Computed values

Within LAK on r2SCAN geometries, an O atom (bonded to 1 In and 3 Zn at 1.97 to 2.42 Å) in amorphous In-Ga-Zn-O (In:Ga:Zn = 1:1:4) (defect-free, quenched sample 1) (remark: such values missed their lab check; a learned potential made the glass) is found to have a ¹⁷O QCC (C_Q) of -2.60 MHz.
Ti-site Al in TiN(111)/o-phase Hf0.5Zr0.5O2/TiN(111) (in the electrode's outer plane at interface 1, at a site bonded to 3 N + 1 O + 1 Zr, 6.3×10¹³ per cm²) was studied in r2SCAN (remark: one site in one model; includes another atom's leaving its site; not checked against measurements), where its defect formation energy, Fermi level at that of the electrode, fcc Al and hcp Ti references equals 1.22 eV.
Within B2GP-PLYP-D3(BJ)//ωB97X-D3(BJ), the gas-phase dissociative ionization e⁻ + GaMe(NEt2) → Ga(NEt2) + CH3⁺ + 2 e⁻ (remark: not checked against measurements) is found to have a thermodynamic threshold energy at 0 K of 10.83 eV.
Within rev-vdW-DF2//r2SCAN+rVV10, the reaction O-[C3H9Si]* + TiBr4 → O-TiBr3* + [C3H9Si]Br at a full inhibitor layer of (dimethylamino)trimethylsilane (bound by SiMe3(NMe2) + H* → SiC3H9* + C2H7N; 0.7 per nm²) on methylated amorphous SiO2 (a model of SiOCH), with 2.8 Si-CH3 and 1.4 OH per nm² (1.45 nm² cell) (remark: not checked against measurements; one patch of a glass that a learned potential made; the slab may have a lower form) is found to have a transition-state energy referenced to the reactants at infinite separation of 1.47 eV, an activation barrier relative to the adsorbed state of 1.93 eV, an E(adsorbed products) − E(separated reactants) of -0.14 eV and an overall energy change of reaction from isolated reactants to isolated products of 0.04 eV.
the gas-phase reaction ZrCl3(NEt2) → ZrCl3(NHEt) + C2H4 was studied in transition-state theory on PBE0-D3(BJ) (remark: not checked against measurements), where its common logarithm of the unimolecular rate coefficient in the high-pressure limit (s⁻¹), 200 °C equals -19.8, its common logarithm of the unimolecular rate coefficient in the high-pressure limit (s⁻¹), 300 °C equals -13.9 and its common logarithm of the unimolecular rate coefficient in the high-pressure limit (s⁻¹), 400 °C equals -9.8.
Within CCSD(T) with measured sublimation enthalpies, the reaction Ir(C2H4)2Cp(g) + 1/4 CH3OH(g) → Ir(s) + CpH(g) + 2 C2H4(g) + 1/4 CO(g) is found to have a ΔH_298K for the reaction of 0.51 eV.
Within PBEsol + Boltzmann transport with a constant mean free path, bcc Cs (r2SCAN structure) (remark: not checked against measurements) is found to have a [ρ(B) − ρ(0)]/ρ(0) (orbital, B ⊥ J, mean of three axes, Bλ = 100 T nm) of 0.041 %, a [ρ(B) − ρ(0)]/ρ(0) (orbital, B ⊥ J, mean of three axes, Bλ = 1000 T nm) of 1.3 %, a longitudinal orbital MR (three-axis average, field × mean free path = 100 T nm) of 0.039 % and a longitudinal orbital MR (three-axis average, field × mean free path = 1000 T nm) of 1.2 %.
Lu-substituted m-phase HfO2 (P21/c) with a Lu cation fraction of 6.25% and a compensating O-vacancy fraction of 1.56% (stress-free, one quasi-random Hf30Lu2O63 cell) was studied in PBEsol (remark: not checked against measurements), where its ΔE vs. Pca2_1 equals -54.5 meV per formula unit.
oxygen transfer to the surface (MoOCl4* → MoCl4* + O*) on tetragonal MoSi2(112) with Si termination and an initial O adatom density of 12.1 nm⁻² (1.24 nm² cell) was studied in RPBE//rev-vdW-DF2 (remark: the surface itself rearranges; an adsorbed state may be short-lived; it may split as it lands; the layer has a lower arrangement that the search missed; the barrier may be too high, as the path starts above the reactants' lowest state; may include a further rebuilding of the surface), where its reaction barrier measured from the adsorbed reactant equals 2.27 eV.
(In + F)-doped rutile TiO2 (8-f.u. cell, 2 Ti replaced with In, 2 O replaced with F) (lowest arrangement found, stress-free, space group Amm2) was studied in DD-PBE0 on r2SCAN+rVV10 geometries (remark: not checked against measurements), where its calculated VBM–CBM gap equals 3.75 eV.
The (C_O–H_i) defect complex in orthorhombic HfO2 [Pca21, No. 29] (in its lowest form at each charge) was studied in r2SCAN (remark: not checked against measurements), where its relaxation volume at charge -1, Fermi level at the top of the valence band equals 7.3 Å3, its trace of the relaxation volume tensor for q = -1, E_F at the CBM equals 5.5 Å3, its sensitivity of the defect formation energy to biaxial tensile strain in the (001) plane, charge state -1, electron chemical potential at the VBM equals -107 meV/% and its dE_f/dε (uniaxial stress ∥ [100], tensile ε > 0, q = -1, E_F = E_VBM) equals -25 meV/%.
the gas-phase ion-pair formation e⁻ + SiMe2Br → SiMe2⁺ + Br⁻ + e⁻ was studied in B2GP-PLYP-D3(BJ)//ωB97X-D3(BJ) (remark: not checked against measurements), where its thermodynamic threshold energy at 0 K equals 7.55 eV.